DFT results

[DFT-r2SCAN] ordered In0.5Al0.5P (No. 115): linear thermal expansion coefficient α_a at 300 K = 4.0 ×10⁻⁶ K⁻¹, thermal expansion coefficient along the b axis at 300 K = 4.0 ×10⁻⁶ K⁻¹, lattice thermal expansion coefficient (1/c)(dc/dT) at 300 K = 4.7 ×10⁻⁶ K⁻¹
[DFT-r2SCAN] Al8C3N4 (No. 166): linear thermal expansion coefficient α_a at 300 K = 3.5 ×10⁻⁶ K⁻¹, thermal expansion coefficient along the b axis at 300 K = 3.5 ×10⁻⁶ K⁻¹, lattice thermal expansion coefficient (1/c)(dc/dT) at 300 K = 5.9 ×10⁻⁶ K⁻¹